First-principles data

Compound	System	Method	Remark	Result
gas-phase ion-pair formation e⁻ + FeCp(NH2) → FeCp⁺ + NH2⁻ + e⁻	-	r²SCAN-D4//ωB97X-D3(BJ)	not checked against measurements	thermochemical threshold energy at 0 K 9.67 eV
HF-mediated Si–N bond cleavage in the Si(NH2)3-NHSiF3 cluster model of SiN_x in water	with 3 extra explicit water molecules and 1 M etchant, via an associative route other than the lowest route identified	ωB97M-V/SMD//B3LYP-D4	this method missed its lab check; ωB97M-V's Si-N barriers are far below those from measured etch rates	Gibbs energy barrier at 25 °C (largest rise from the reactants or any minimum reached first) 89.9 kJ/mol
amorphous Si3N4 slab terminated by NH2 (4.3 nm⁻²) and NH (4.3 nm⁻²)	C atom (bonded to H and 2 C; one of 3 alike) of intact adsorbed pyridine, θ = 0.86 nm⁻²	HSE06 ΔSCF on r²SCAN+rVV10 geometries	its lab check passed, but had no case like this; one small patch, and a learned potential made the glass; the surface is metastable, as it has a lower form; less sure, as electrons probably drifted into a level that the hole pulls down	core-level C 1s binding energy (from the vacuum level of the adsorbate-free surface, calibrated to one measured line) 289.89 eV
hydroxylated α-Al2O3(0001) surface with 15.3 bridging OH groups per nm²	band of the antisymmetric Hf-O stretch of O bonded to two Al and Hf (mixed with the skeletal bend at Al bonded to six O; one mode per cell) at the reacting site after the step O-H* + O-HfCl3* → (O)2HfCl2* + HCl (earlier: HfCl4 binds at O-H and loses Cl as HCl), simulation cell of 1.4 nm²	PBEsol	such values missed their lab check in r2SCAN+rVV10; the product may have lower forms; less sure, as it couples to atoms that were held	harmonic wavenumber 752 cm-1